First-principles data

formula & system & theory & remark & result \\
\hline
RuCp adsorbed on Al/Ru-terminated RuAl(110) & - & rev-vdW-DF2 & this method missed its lab check & formation energy w.r.t. Ru(s) + CH$_{4}$(g) + H$_{2}$(g) 4.90 eV \\
CH$_{2}$NCH adsorbate on Ni$_{2}$Al$_{3}$(10$\bar{1}$1), Al-terminated & - & rev-vdW-DF2 & this method missed its lab check & energy of formation from CH$_{4}$(g), NH$_{3}$(g) and H$_{2}$(g) 1.78 eV \\
Al(N(CH3)2)(acac) adsorbed on Al/Cu-terminated θ-CuAl2(101) & acac: acetylacetonate & rev-vdW-DF2 & this method missed its lab check & formation energy E$_{f}$ with respect to solid aluminum and gaseous CH$_{4}$, H$_{2}$O, NH$_{3}$ and H$_{2}$ 3.49 eV \\
CH adsorbed on Rh(211) precovered with 5.6 C per nm² & 1.07 nm² cell & rev-vdW-DF2 & this method missed its lab check on clean surfaces; the layer rearranges into a lower form than its reference & formation energy relative to CH$_{4}$(g) and H$_{2}$(g) 0.71 eV; adsorption energy relative to that on the clean surface (positive = destabilized) 0.18 eV \\
H at an interstitial site of a-InGaSnZnO (In:Ga:Sn:Zn = 2:1:1:2) & mean over sites, E$_{F}$ = E$_{c}$, versus ½H$_{2}$ & HSE06 (relaxed in HSE06) & a learned potential made the glass; not checked against measurements & ΔE$_{f}$ (charge +1) -0.86 eV; formation energy of the defect with charge -1 (non-hydride configurations excluded at charge -1) 1.23 eV \\
SiH$_{3}$SiH$_{2}$ adsorbed on the (010) surface of NiSi with mixed Ni/Si termination (lattice parameters b < a < c) & - & rev-vdW-DF2 & this method missed its lab check & formation energy relative to SiH$_{4}$(g) and H$_{2}$(g) -1.61 eV \\
Al-on-Zr substitutional defect near the amorphous ZrO$_{2}$/amorphous Al$_{2}$O$_{3}$ heterointerface & 0.7 Å into the amorphous ZrO2 from interface 1, at a site bonded to 7 O, Fermi level at the VBM of amorphous ZrO2, against fcc Al and hcp Zr & HSE06 & one site in one model; not converged with the cell's size; a hybrid's energy for a metal is a doubtful reference; not checked against measurements & ΔE$_{f}$, charge state 0 3.78 eV \\
CH$_{2}$OH adsorbed on the Ir (100) facet & - & RPBE//rev-vdW-DF2 & the same calculation in rev-vdW-DF2 missed its lab check; some starts fell apart, so it may be short-lived & energy of formation from CH$_{4}$(g), H$_{2}$O(g) and H$_{2}$(g) 1.40 eV \\
cyclo[CH(SiCl2)CHCHCHCH] adsorbed on Si-terminated Mo5Si3(110) & - & rev-vdW-DF2 & this method missed its lab check & formation energy relative to HCl(g), SiH$_{4}$(g), CH$_{4}$(g) and H$_{2}$(g) 2.09 eV \\
V_O near the interfaces of SiO$_{2}$ on polar-terminated Al$_{0.25}$Ga$_{0.75}$N & SiO$_{2}$/Al$_{0.25}$Ga$_{0.75}$N interface #2 (N-polar, (000$\bar{1}$)), 5.8 Å on the amorphous SiO$_{2}$ side, bonded to 2 Si, E$_{F}$ at the valence-band top of Al$_{0.25}$Ga$_{0.75}$N, O$_{2}$ molecules as reference & HSE06 & one site in one model; not checked against measurements & ΔE$_{f}$, charge state 0 5.25 eV \\
Ni(CH$_{3}$CH(CH$_{3}$)NC(CH$_{3}$)NC(CH$_{3}$)CH$_{3}$) on the Al-terminated NiAl(100) surface & - & RPBE//rev-vdW-DF2 & the same calculation in rev-vdW-DF2 missed its lab check & ΔE$_{f}$ [Ni(s), CH$_{4}$(g), NH$_{3}$(g), H$_{2}$(g) reference] 7.41 eV \\
oxygen vacancy (V_O) in the vicinity of the β-Ga$_{2}$O$_{3}$($\bar{2}$01)/amorphous SiO$_{2}$ interface & 2.9 Å into the β-Ga2O3 from interface 1, at a site bonded to 4 Ga, Fermi level at the VBM of β-Ga2O3, against O2 molecules & HISS & one site in one model; not converged with the cell's size; not checked against measurements & ΔE$_{f}$, charge state +2 -2.38 eV; ΔE$_{f}$, charge state -2 13.89 eV \\
CH at Ni-terminated Ni$_{2}$Si(100) (δ phase, b < a < c axis convention) precovered by 13.4 Si per nm² & in-plane cell area 1.05 nm² & optB88-vdW//rev-vdW-DF2 & the same calculation in rev-vdW-DF2 missed its lab check on clean surfaces & formation energy relative to CH$_{4}$(g) and H$_{2}$(g) 0.72 eV; adsorption energy relative to that on the clean surface (positive = destabilized) -0.84 eV \\
SiH$_{3}$SiHSiH$_{3}$* on Si-terminated C54-TiSi$_{2}$(111) with 1.7 preadsorbed C$_{6}$H$_{6}$* per nm² & in-plane cell area 1.82 nm² & optB88-vdW//rev-vdW-DF2 & the same calculation in rev-vdW-DF2 missed its lab check on clean surfaces; an adsorbate has partly split & formation energy relative to SiH$_{4}$(g) and H$_{2}$(g) -0.70 eV \\
C$_{2}$H$_{5}$* on PhEt-covered Ru(0001) (1.3 PhEt nm⁻²) & 1.59 nm² cell, PhEt: ethylbenzene & rev-vdW-DF2 & this method missed its lab check on clean surfaces & formation energy relative to CH$_{4}$(g) and H$_{2}$(g) 0.94 eV \\
CH2 adsorbed on Mo(110) precovered with 6.2 I per nm² & 1.12 nm² cell & r2SCAN+rVV10//rev-vdW-DF2 & the same calculation in rev-vdW-DF2 missed its lab check on clean surfaces & formation energy relative to CH$_{4}$(g) and H$_{2}$(g) 0.62 eV; adsorption energy relative to that on the clean surface (positive = destabilized) 0.43 eV \\
Hf_Si near the o-Hf$_{0.5}$Zr$_{0.5}$O$_{2}$(100)/a-SiO$_{2}$ interface & 2.1 Å into the amorphous SiO2 from interface 2, at a site bonded to 4 O, Fermi level at the VBM of orthorhombic Hf0.5Zr0.5O2, against hcp Hf and Si & r²SCAN & one site in one model; includes a wider rearrangement of the stack; not converged with the cell's size; not checked against measurements & ΔE$_{f}$, charge state +1 -1.92 eV; ΔE$_{f}$, charge state 0 -0.97 eV \\
Cl at an interstitial site in amorphous In-Ga oxide (In:Ga = 3:1 at. ratio) & site where it relaxes to chloride at q = -1, with Cl–In bonds of 2.56 and 2.60 Å, Fermi level at the CBM, referenced to ½Cl$_{2}$ & DD-PBE0 & a learned potential made the glass; not checked against measurements; one site in one model & ΔE$_{f}$ (charge -1) -0.34 eV \\
O* on Si-terminated tetragonal WSi$_{2}$(112) pre-covered with 12.1 O nm⁻² & in-plane cell area 1.24 nm² & rev-vdW-DF2 & this method missed its lab check on clean surfaces; the surface itself rearranges; the layer rearranges into a higher form than its reference, and a lower one may exist; may include a further rebuilding of the surface & formation energy relative to H$_{2}$O(g) and H$_{2}$(g) -1.00 eV; adsorption energy relative to that on the clean surface (positive = destabilized) -0.05 eV \\
SiHCl2 adsorbed on Si-terminated MnP-type RhSi(011) (axes b < a < c) precovered with 20.2 Rh per nm² & 1.58 nm² cell & optB88-vdW//rev-vdW-DF2 & the same calculation in rev-vdW-DF2 missed its lab check on clean surfaces & energy of formation from HCl(g), SiH$_{4}$(g) and H$_{2}$(g) -4.32 eV \\
N vacancy near the interface of pseudomorphic Al$_{0.5}$Ga$_{0.5}$N on GaN(0001) & 6.0 Å into the Al0.5Ga0.5N from interface 1, the Ga face, (0001), of GaN against Al0.5Ga0.5N, at a site bonded to 2 Al + 2 Ga, Fermi level at the VBM of GaN, against N2 molecules & HSE06 & one site in one model; not checked against measurements & ΔE$_{f}$, charge state +3 0.32 eV; ΔE$_{f}$, charge state +2 1.10 eV; ΔE$_{f}$, charge state +1 1.70 eV; ΔE$_{f}$, charge state 0 5.07 eV; ΔE$_{f}$, charge state -1 8.72 eV \\
an O vacancy near the interface of Al2O3 on Si(001) & 5.3 Å into the amorphous Al2O3 from interface 2, the lower (001) face of Si against Al2O3, at a site bonded to 3 Al, Fermi level at the VBM of Si, against O2 molecules & HSE06 & one site in one model; not checked against measurements & ΔE$_{f}$, charge state +1 6.10 eV; ΔE$_{f}$, charge state 0 6.41 eV \\
O interstitial near the amorphous Al$_{2}$O$_{3}$/amorphous InGa$_{3}$Zn$_{2}$O$_{8}$ interface & 0.2 Å from interface 1 in a-InGa$_{3}$Zn$_{2}$O$_{8}$, bonded to 1 O for q = +2 and to 2 Ga + 2 Zn for q = -2, E$_{F}$ at the VBM of a-InGa$_{3}$Zn$_{2}$O$_{8}$, relative to O$_{2}$ molecules & r²SCAN & one site in one model; the defect moves or rebonds away from this site; not checked against measurements & ΔE$_{f}$, charge state 0 1.01 eV \\
SiH$_{3}$SiHSiH$_{3}$ on Si-terminated NbSi$_{2}$(10$\bar{1}$2) with 13.7 preadsorbed Si atoms per nm² & in-plane cell area 1.53 nm² & r2SCAN+rVV10//rev-vdW-DF2 & the same calculation in rev-vdW-DF2 missed its lab check on clean surfaces; the layer has a lower arrangement that the search missed & formation energy relative to SiH$_{4}$(g) and H$_{2}$(g) -0.99 eV \\
O vacancy in the vicinity of the a-SiO$_{2}$/a-La$_{2}$O$_{3}$ interface & d = 2.9 Å into a-La$_{2}$O$_{3}$ from interface 2, 4 La nearest neighbors, E$_{F}$ − E$_{V}$(a-La$_{2}$O$_{3}$) = 0, O$_{2}$-molecule chemical potential & HSE06 & one site in one model; includes a wider rearrangement of the stack; not converged with the cell's size; a lower structure may be missing; not checked against measurements & ΔE$_{f}$, charge state +2 -1.97 eV \\
O at an interstitial site in amorphous In-Ga oxide (In:Ga = 1:5 at. ratio) & site in which it sits as a peroxide ion with charge 0, one O having Ga neighbours at 2.00, 2.02 Å and the other Ga at 1.86 Å plus In at 2.52 Å, Fermi level at E$_{CBM}$, μ_O = ½E_tot(O$_{2}$) & HSE06 (relaxed in HSE06) & a learned potential made the glass; not checked against measurements, and a related check on crystals missed; one site in one model; includes a lasting rearrangement of the glass & ΔE$_{f}$ (charge -1) 0.18 eV; ΔE$_{f}$ (charge -2) -1.71 eV \\
SiH3 adsorbed on Si-terminated Mo3Si(110) precovered with 3.7 PF3 per nm² & 1.35 nm² cell & r2SCAN+rVV10//rev-vdW-DF2 & the same calculation in rev-vdW-DF2 missed its lab check on clean surfaces & formation energy relative to SiH$_{4}$(g) and H$_{2}$(g) -0.76 eV; adsorption energy relative to that on the clean surface (positive = destabilized) 0.56 eV \\
hydrogen interstitial (H_i) in the vicinity of the Al$_{2}$O$_{3}$–4H-SiC(0001) interface & 2.5 Å into the 4H-SiC from interface 2, the C face, (000-1), of 4H-SiC against Al2O3, bonded to 1 C + 1 Si at charge +1, bonded to 1 C at charge -1, Fermi level at the VBM of 4H-SiC, against H2 molecules & HISS & one site in one model; not checked against measurements & ΔE$_{f}$, charge state +1 -0.03 eV; ΔE$_{f}$, charge state 0 2.30 eV; ΔE$_{f}$, charge state -1 4.45 eV \\
F interstitial near the amorphous Al$_{2}$O$_{3}$/amorphous InGaZn$_{4}$O$_{7}$ interface & 0.1 Å into amorphous Al$_{2}$O$_{3}$ from interface 1, bonded to 1 Al + 1 Zn at charge +1 and to 2 Al at charge -1, E$_{F}$ at the VBM of amorphous InGaZn$_{4}$O$_{7}$, relative to F$_{2}$ molecules & r²SCAN & one site in one model; includes a wider rearrangement of the stack; the defect moves or rebonds away from this site; not converged with the cell's size; not checked against measurements & ΔE$_{f}$, charge state +1 -0.96 eV; ΔE$_{f}$, charge state 0 -1.30 eV; ΔE$_{f}$, charge state -1 -1.22 eV \\
interstitial H near the interface of amorphous Al2O3 on ZnO(11-20) & 0.8 Å into the ZnO from interface 1, bonded to 1 O at charge +1, bonded to 2 Zn at charge -1, Fermi level at the VBM of ZnO, against H2 molecules & HISS & one site in one model; not checked against measurements & ΔE$_{f}$, charge state 0 2.97 eV; ΔE$_{f}$, charge state -1 4.76 eV \\
atomic Al adsorbed on Al/Co-terminated CoAl(110) precovered with 14.3 Al per nm² & in-plane cell area 0.91 nm² & optB88-vdW//rev-vdW-DF2 & the same calculation in rev-vdW-DF2 missed its lab check on clean surfaces & E$_{f}$ vs. bulk Al 0.11 eV; adsorption energy relative to that on the clean surface (positive = destabilized) 0.71 eV \\
O vacancy near the interface of SiO2 on Si3N4 (model 2) & 2.2 Å from interface 1 in a-SiO$_{2}$, coordinated by 2 Si, E$_{F}$ at the a-Si$_{3}$N$_{4}$ VBM, chemical potential referenced to O$_{2}$ molecules & HSE06 & one site in one model; not checked against measurements & ΔE$_{f}$, charge state +2 5.60 eV; ΔE$_{f}$, charge state +1 6.01 eV; ΔE$_{f}$, charge state 0 5.93 eV; ΔE$_{f}$, charge state -1 10.06 eV \\